Relaxed structures from a DFT study of the reaction SiCl4* → SiCl3* + Cl* on Si-terminated Mo3Si(110) precovered with 3.0 CO per nm²

They can include metastable forms and reference structures, such as a clean host or a free molecule. Learned potentials proposed many of the starting structures, and made any amorphous part.

A slab (C4Mo48O4Si24), relaxed in rev-vdW-DF2 with the first 32 atoms held:
80
Lattice="11.9807 0 0 -3.9936 11.2955 0 0 0 25" pbc="T T F"
Si 5.99 0 6
Si 9.984 1.412 6
Si 1.997 2.824 6
Si 5.99 4.236 6
Si -1.997 5.648 6
Si 1.997 7.06 6
Si 5.99 8.472 6
Si -1.997 9.884 6
Mo 0.499 0.706 6.865
Mo 3.494 0.706 6.865
Mo -0.499 3.53 6.865
Mo 8.486 3.53 6.865
Mo 4.493 6.354 6.865
Mo 7.488 6.354 6.865
Mo 0.499 9.178 6.865
Mo 3.494 9.178 6.865
Mo 7.987 0.706 7.729
Mo 5.99 2.118 7.729
Mo 3.994 3.53 7.729
Mo 1.997 4.942 7.729
Mo 0 6.354 7.729
Mo -1.997 7.766 7.729
Mo 7.987 9.178 7.729
Mo 5.99 10.589 7.729
Mo 1.498 2.118 8.594
Mo 10.483 2.118 8.594
Mo 6.489 4.942 8.594
Mo 9.485 4.942 8.594
Mo 2.496 7.766 8.594
Mo 5.491 7.766 8.594
Mo -1.498 10.589 8.594
Mo 1.498 10.589 8.594
Si 11.976 0.007 9.437
Si 3.992 1.407 9.43
Si 7.995 2.821 9.437
Si -0.005 4.229 9.435
Si 4.005 5.648 9.429
Si 7.984 7.057 9.43
Si -0.003 8.483 9.43
Si 3.989 9.878 9.438
Mo 9.431 0.63 10.323
Mo 6.515 0.799 10.314
Mo 5.468 3.426 10.31
Mo 2.582 3.594 10.318
Mo 1.432 6.261 10.311
Mo -1.466 6.457 10.318
Mo -2.586 9.122 10.311
Mo 6.569 9.233 10.314
Mo 7.99 4.937 11.15
Mo 3.986 7.751 11.145
Mo 1.985 9.167 11.146
Mo 1.992 0.707 11.151
Mo 0.013 2.132 11.158
Mo 9.994 3.546 11.157
Mo 5.989 6.339 11.155
Mo -0.013 10.584 11.156
Mo 4.407 10.469 12.036
Mo 0.467 4.896 12.131
Mo 3.561 5.029 12.069
Mo -0.44 7.857 12.07
Mo 4.392 1.978 12.245
Mo 8.386 7.621 12.242
Mo 7.589 2.231 12.266
Mo 7.561 10.719 12.268
Si 6.057 0.057 12.67
Si 9.957 1.372 12.673
Si 2.027 2.9 12.686
Si 5.928 4.154 12.671
Si -1.934 5.702 12.685
Si 1.95 6.994 12.683
Si 6.021 8.552 12.668
Si -2.054 9.796 12.673
C 4.335 2.026 14.27
C 7.597 2.143 14.29
C 8.43 7.556 14.268
C 7.465 10.674 14.291
O 4.3 2.029 15.425
O 7.604 2.117 15.445
O 8.427 7.502 15.422
O 7.432 10.655 15.446
